Q: What does SevenNet-l3i5 (machine-learned potential) give for Zn$_2$Sn$_2$AsBi$_2$Sb (P1)?
A: The shear modulus (Hill average) is 10.06 GPa, the Young's modulus (Hill average) is 27.75 GPa, the highest zone-centre vibration of the computed cell is 198.6 cm⁻¹, the energy of mixing from Zn2Sn2AsSb3 and Zn2Sn2AsBi3 in the C2 structure is 4.772 meV/atom, the Poisson's ratio (Hill average) is 0.379 and the longitudinal speed of sound in a polycrystal is 2.865 km/s.